{"formula": "CH2 on β-Si3N4(0001) with surface coverages of 6.0 NH2/nm² and 6.0 NH/nm²", "case": "coverage 0.67 per nm², reacted: CH3 (with H from the surface, on N)", "xc": "HSE06-D3//r²SCAN+rVV10", "remark": "not checked against measurements; other products may be lower", "reactive adsorption energy from the gas (negative if exothermic) [eV]": -4.15}
{"formula": "RuO4 on Ru(0001)-(1×1)-H with H in fcc hollow sites", "case": "coverage 0.99 per nm², reacted: RuO4H (with H from the surface, on Ru)", "xc": "vdW-DF2", "remark": "not checked against measurements; other products may be lower", "reactive adsorption energy from the gas (negative if exothermic) [eV]": -1.91}
{"formula": "H2S on hydroxylated wz-ZnO(10-10) (3.0 terminal OH, 3.0 bridging OH, 3.0 H2O per nm²)", "case": "coverage 0.75 per nm², reacted: split into SH (on Zn) and H (on O), 1 S-H bond opened", "xc": "RPBE-D3//r²SCAN+rVV10", "remark": "not checked against measurements; other products may be lower", "reactive adsorption energy from the gas (negative if exothermic) [eV]": -0.55}
{"formula": "MgCp2 adsorbed on bare θ-TaN(0001), ending in Ta", "case": "coverage 1.12 per nm², reacted: split into MgC10H8 (on Ta) and 2 × H (on Ta), 5 Mg-C and 2 C-H bonds opened", "xc": "rev-vdW-DF2", "remark": "the same calculation in r2SCAN+rVV10 missed its lab check; the surface is metastable, as it has a lower form; other products may be lower", "reactive adsorption energy from the gas (negative if exothermic) [eV]": -6.21}
{"formula": "tBuCOOH adsorbed on bare RuO2(110)", "case": "coverage 0.85 per nm², reacted: split into C5H9O2 (on Ru) and H (on O), 1 O-H bond opened", "xc": "vdW-DF2", "remark": "the same calculation in r2SCAN+rVV10 missed its lab check; other products may be lower", "reactive adsorption energy from the gas (negative if exothermic) [eV]": -2.46}
{"formula": "O3 on clean GaN(10-10)", "case": "coverage 1.01 per nm², reacted: split into O2 (on Ga) and O (on N), 1 O-O bond opened", "xc": "r²SCAN+rVV10", "remark": "not checked against measurements; other products may be lower", "reactive adsorption energy from the gas (negative if exothermic) [eV]": -3.20}
{"formula": "ZrCl4 adsorbed on bare rutile SnO2(110)", "case": "coverage 0.78 per nm², reacted: split into ZrCl3 (on O and Sn) and Cl (on Sn), 1 Zr-Cl bond opened", "xc": "RPBE-D3//r²SCAN+rVV10", "remark": "not checked against measurements; depends on the slab's thickness; other products may be lower", "reactive adsorption energy from the gas (negative if exothermic) [eV]": -3.17}
{"formula": "InCl3 on clean RuAl(110)", "case": "coverage 1.00 per nm², reacted: split into InCl (on Ru) and 2 × Cl (on Al and Ru), 2 In-Cl bonds opened", "xc": "vdW-DF2", "remark": "the same calculation in r2SCAN+rVV10 missed its lab check; counts from the monomer, though the vapour can be largely dimers", "reactive adsorption energy from the gas (negative if exothermic) [eV]": -3.22}
{"formula": "adsorbed F2 on β-Ga2O3(010) after fluorination to 2.9 terminal plus 8.7 bridging F per nm²", "case": "coverage 0.73 per nm², reacted: split into F (on O) and F (on Ga), 1 F-F bond opened", "xc": "rev-vdW-DF2//r²SCAN+rVV10", "remark": "not checked against measurements; the surface is metastable, as it has a lower form; other products may be lower", "reactive adsorption energy from the gas (negative if exothermic) [eV]": -1.24}
{"formula": "enolic acetylacetone molecule adsorbed on a clean AlN(10-10) slab", "case": "coverage 1.08 per nm², reacted: split into C5H7O2 (on Al and N) and H (on N), 1 O-H bond opened", "xc": "RPBE-D3//r²SCAN+rVV10", "remark": "not checked against measurements; other products may be lower", "reactive adsorption energy from the gas (negative if exothermic) [eV]": -4.43}
{"formula": "SnCl4 on the Si(100)-(2×1):H surface, one H on every dimer atom", "case": "coverage 0.85 per nm², reacted: split into SnCl3 (on Si) and Cl (on Si), 1 Sn-Cl bond opened", "xc": "HSE06-D3//r²SCAN+rVV10", "remark": "not checked against measurements; other products may be lower", "reactive adsorption energy from the gas (negative if exothermic) [eV]": -1.42}
{"formula": "NH2 on the Ge(100)-(2×1):Cl surface, one Cl on every dimer atom", "case": "coverage 0.78 per nm², reacted: its N on 2 Ge, inserted into a surface bond, and in the surface 1 Ge-Ge bond opened", "xc": "rev-vdW-DF2//r²SCAN+rVV10", "remark": "not checked against measurements; electrons probably enter the slab's conduction band, so it's sensitive to the cell and method; other products may be lower", "reactive adsorption energy from the gas (negative if exothermic) [eV]": -2.24}
{"formula": "Me3In adsorbed on clean Ti(0001)", "case": "coverage 0.84 per nm², reacted: split into InCH3 (on Ti) and 2 × CH3 (on Ti), 2 In-C bonds opened", "xc": "r²SCAN+rVV10", "remark": "this method missed its lab check; the slab's magnetism is unchecked; the slab's magnetism is probably much exaggerated; other products may be lower", "reactive adsorption energy from the gas (negative if exothermic) [eV]": -5.05}
{"formula": "AlHMe2 adsorbed on bare NiSi(010), in the setting Pnma, whose b is the shortest axis", "case": "coverage 0.89 per nm², reacted: split into AlCH4 (on Ni and Si) and CH3 (on Si), 1 Al-C bond opened", "xc": "vdW-DF2", "remark": "not checked against measurements; the thin slab distorts; counts from the monomer, though the vapour can be largely dimers; the surface is metastable, as it has a lower form; other products may be lower", "reactive adsorption energy from the gas (negative if exothermic) [eV]": -1.79}
{"formula": "SiH2 on partially silylated alpha-cristobalite SiO2(101) with 2.4 OSiMe3 and 2.4 OH per nm²", "case": "coverage 0.61 per nm², reacted: SiCH5 (with CH3 from the surface, on Si)", "xc": "r²SCAN+rVV10", "remark": "not checked against measurements; one of several forms of this termination; other products may be lower", "reactive adsorption energy from the gas (negative if exothermic) [eV]": -2.73}
{"formula": "O3 adsorbed on bare NiAl(110)", "case": "coverage 1.08 per nm², reacted: split into 3 × O (on Al and Ni), 2 O-O bonds opened", "xc": "rev-vdW-DF2", "remark": "the same calculation in r2SCAN+rVV10 missed its lab check; other products may be lower", "reactive adsorption energy from the gas (negative if exothermic) [eV]": -11.26}
{"formula": "SiMe3Cl adsorbed on bare α-MoO3(010)", "case": "coverage 0.77 per nm², reacted: split into SiC2H6Cl (on O) and CH3O (with O from the surface, unbound), 1 Si-C bond opened", "xc": "RPBE-D3//r²SCAN+rVV10", "remark": "not checked against measurements; other products may be lower", "reactive adsorption energy from the gas (negative if exothermic) [eV]": -0.07}
{"formula": "acetic acid adsorbed on TiN(111), with a full layer of O in the places of the next N", "case": "coverage 1.08 per nm², reacted: split into C2H3O2 (on Ti) and H (on O), 1 O-H bond opened", "xc": "vdW-DF2", "remark": "not checked against measurements; an idealized termination; other products may be lower", "reactive adsorption energy from the gas (negative if exothermic) [eV]": -1.73}
{"formula": "HBr adsorbed at the hydroxylated (111) facet of bixbyite-structured Y2O3 bearing 3.1 bridging OH groups per nm²", "case": "coverage 0.52 per nm², reacted: split into Br (on Y) and H (on O), 1 Br-H bond opened", "xc": "r²SCAN+rVV10", "remark": "not checked against measurements; other products may be lower", "reactive adsorption energy from the gas (negative if exothermic) [eV]": -3.07}
{"formula": "ClF3 adsorbed on a bare anatase TiO2(101) slab", "case": "coverage 0.86 per nm², reacted: split into F2Cl (on O) and F (on Ti), 1 Cl-F bond opened", "xc": "r²SCAN+rVV10", "remark": "not checked against measurements; other products may be lower", "reactive adsorption energy from the gas (negative if exothermic) [eV]": -1.39}
{"formula": "SiMeCl3 adsorbed on bare Rh(111)", "case": "coverage 1.01 per nm², reacted: split into SiCH3Cl2 (on Rh) and Cl (on Rh), 1 Si-Cl bond opened", "xc": "rev-vdW-DF2", "remark": "the same calculation in r2SCAN+rVV10 missed its lab check; other products may be lower", "reactive adsorption energy from the gas (negative if exothermic) [eV]": -2.31}
{"formula": "SiBr4 adsorbed on bare Mo(110)", "case": "coverage 0.89 per nm², reacted: split into SiBr (on Mo) and 3 × Br (on Mo), 3 Br-Si bonds opened", "xc": "rev-vdW-DF2", "remark": "the same calculation in r2SCAN+rVV10 missed its lab check", "reactive adsorption energy from the gas (negative if exothermic) [eV]": -6.72}
{"formula": "C2H2 on Si0.5Ge0.5(100)-(2×1):H, one H on every dimer atom", "case": "coverage 0.82 per nm², reacted: 1 of its C on 1 Ge, 1 of its C on 1 Si, inserted into a surface bond, and in the surface 1 Ge-Si bond opened", "xc": "HSE06-D3//r²SCAN+rVV10", "remark": "not checked against measurements; one random arrangement of the alloy; other products may be lower", "reactive adsorption energy from the gas (negative if exothermic) [eV]": -2.01}
{"formula": "Sn(NMe2)4 adsorbed on bare Cu(111)", "case": "coverage 0.67 per nm², reacted: split into SnC6H18N3 (on Cu) and C2H6N (on Cu), 1 Sn-N bond opened", "xc": "r²SCAN+rVV10", "remark": "this method missed its lab check; other products may be lower", "reactive adsorption energy from the gas (negative if exothermic) [eV]": -3.11}
{"formula": "hydroxylated monoclinic ZrO2(-111) (4.5 bridging OH per nm²) with adsorbed PCl3", "case": "coverage 0.75 per nm², reacted: split into PCl (on O) and 2 × Cl (on Zr), 2 P-Cl bonds opened", "xc": "ωB97M-V//r²SCAN+rVV10", "remark": "not checked against measurements; other products may be lower", "reactive adsorption energy from the gas (negative if exothermic) [eV]": -2.22}
{"formula": "HBr adsorbed at the hydroxylated (111) facet of bixbyite-structured In2O3 bearing 3.4 bridging OH groups per nm²", "case": "coverage 0.56 per nm², reacted: split into Br (on In) and H (on O), 1 Br-H bond opened", "xc": "HSE06-D3//r²SCAN+rVV10", "remark": "not checked against measurements; other products may be lower", "reactive adsorption energy from the gas (negative if exothermic) [eV]": -2.29}
{"formula": "SiF2 adsorbed on bare α-Al2O3(0001)", "case": "coverage 0.73 per nm², reacted: split into Si (on O) and 2 × F (on Al), 2 Si-F bonds opened", "xc": "RPBE-D3//r²SCAN+rVV10", "remark": "not checked against measurements; other products may be lower", "reactive adsorption energy from the gas (negative if exothermic) [eV]": -3.35}
{"formula": "CF2 on hydroxyl-covered monoclinic HfO2 (-111) with μ1-OH, bridging OH and H2O densities of 2.3, 2.3 and 2.3 nm⁻², respectively", "case": "coverage 0.76 per nm², reacted: split into CF (on O) and F (on Hf), 1 C-F bond opened", "xc": "HSE06-D3//r²SCAN+rVV10", "remark": "not checked against measurements; other products may be lower", "reactive adsorption energy from the gas (negative if exothermic) [eV]": -2.14}
{"formula": "W(CO)6 on p(2×2)-O/Ir(111), 0.25 ML O in fcc hollows", "case": "coverage 0.98 per nm², reacted: split into WC4O4 (on Ir and O) and 2 × CO (on Ir), 2 W-C bonds opened", "xc": "vdW-DF2", "remark": "not checked against measurements; other products may be lower", "reactive adsorption energy from the gas (negative if exothermic) [eV]": -2.28}
{"formula": "trimethylchlorosilane (TMCS) adsorbed on clean Pt(111)", "case": "coverage 0.94 per nm², reacted: split into SiC3H9 (on Pt) and Cl (on Pt), 1 Si-Cl bond opened", "xc": "vdW-DF2", "remark": "the same calculation in r2SCAN+rVV10 missed its lab check; other products may be lower", "reactive adsorption energy from the gas (negative if exothermic) [eV]": -0.73}
{"formula": "HCl on bare beta-Mo2N(001)", "case": "coverage 0.69 per nm², reacted: split into Cl (on Mo) and H (on Mo), 1 Cl-H bond opened", "xc": "rev-vdW-DF2", "remark": "the same calculation in r2SCAN+rVV10 missed its lab check; the surface is metastable, as it has a lower form; other products may be lower", "reactive adsorption energy from the gas (negative if exothermic) [eV]": -2.38}